Computed values

compound & space group & system & method & remark & magnetic moment per atom [Bohr magnetons per atom] \\
\hline
MnNi7 & P-6m2 & - & DFT (PBEsol) & - & 0.9 \\
Co3CuN & Pm-3m & - & DFT (PBEsol) & - & 0.8 \\
SrFe2Se6 & P-31m & at 0.5 GPa & DFT (PBEsol) & doubtful: the cell's symmetry or starting geometry may have kept it from a lower structure & 0.2 \\
orthorhombic manganese tetraboride & Immm & - & DFT (PBEsol) & - & 0.1 \\
tetragonal IrCo4 & I4/m & - & TASK & - & 1.7 \\
hexagonal Mn2Ge & P63/mmc & uniaxial strain ∥ [0001]: -2% & mBEEF & - & 2.1 \\
V2Mo2SeTe7 & P3m1 & - & HSEsol & - & 0.2 \\
A15 vanadium-gallium & Pm-3n & - & DFT (PBEsol) & doubtful & 0.1 \\
orthorhombic MnCo4Ga3 & Pmmm & (100) in-plane biaxial strain of +2.4%, no out-of-plane cell relaxation & N12 & - & 0.6 \\
Pb2CrWO6 & Fm-3m & +0.8% uniaxial strain along [110] & hybrid DFT (HSE06) & - & 0.2 \\
cubic Mn2CuCd & F-43m & in the unit cell of Mn2CuIn & DFT (PBEsol) & - & 0.0 \\
hexagonal ZrMn6GaPb5 & P-6m2 & - & DFT (r2SCAN) & not the ground state & 1.7 \\